## ZrTi$_3$O$_8$ in No. 8, neutral Zr-site vacancy, vs. pure elements, 48 atoms/cell
SevenNet-0 (machine-learned potential) results
formation energy: 12.6 eV

## PbSb$_4$Te$_7$ in No. 164, neutral Sb-site vacancy (site 2 of 2), vs. pure elements, 36 atoms/cell
r2SCAN results
remark: doubtful: it includes the strain energy of another functional's geometry
formation energy: 1.9 eV

## WRuO$_4$ in No. 113, neutral O-site vacancy (next to 1 Ru and 2 W), vs. pure elements, 24 atoms/cell
r2SCAN results
formation energy: 4.8 eV

## Cd2HgZnTe4 in P3m1, neutral Hg-on-Zn antisite, 32-atom cell, from the pure elements
LDA results
remark: doubtful: it includes the strain energy of another functional's geometry
formation energy: 0.3 eV

## α-cristobalite SiO$_2$, neutral He interstitial, silicon-rich, 24 atoms/cell
LAK results
remark: doubtful: it includes the strain energy of another functional's geometry
formation energy: 0.2 eV

## Sr$_3$VMnO$_8$ in No. 160, neutral Sr-site vacancy (site 1 of 3), vs. pure elements, 26 atoms/cell
r2SCAN results
remark: doubtful: it includes the strain energy of another functional's geometry
formation energy: 8.6 eV

## WRe3B8 in Cm, neutral Re vacancy (site 1 of 2), 24-atom cell, from the pure elements
MACE-MPA-0 (machine-learned potential) results
formation energy: 4.3 eV

## In6NP5 in P2, neutral In-on-P antisite (site 3 of 3), 24-atom cell, from the pure elements
PBE results
formation energy: 2.2 eV